Computed values

At the r2SCAN level, an In atom (bonded to 5 O; 2.53 Å from the defect) at an O vacancy (charge 0; the missing O was bonded to 1 In, 1 Ga and 1 Zn; nearest metals Zn at 1.6 Å, Ga at 1.8 Å, In at 2.5 Å, Zn at 2.6 Å and In at 3.1 Å) in amorphous InGaZnO₄ with a low mass density of 5.24 g cm⁻³ (remark: such values missed their lab check, which had only other elements; a learned potential made the glass) shows a quadrupole coupling C_Q of ¹¹⁵In of -354 MHz and a field-gradient asymmetry η of 0.51.